Calculated properties

At the HSE06 ΔSCF on r²SCAN+rVV10 geometries level, a surface Hf atom (bonded to 7 O, and to N of the adsorbate; 1.8 Å below the adsorbate-free surface's top heavy atom) beside intact adsorbed NH on HfO2(-111) (monoclinic, hydroxylated, 2.3 terminal OH nm⁻² + 2.3 bridging OH nm⁻²) (adsorbed at an areal density of 0.76/nm²) (remark: its lab check passed, but had no case like this; its calibration, in a metal, may not carry over; less sure for a transition metal in a compound) shows a Hf 4f7/2 BE (vs. E_vac of the adsorbate-free surface, one-point calibration to experiment) of 21.43 eV.